Calculated properties

[hybrid DFT (HSE06)] BaNiSn [P21/c]: theoretical bandgap energy = 0.0 eV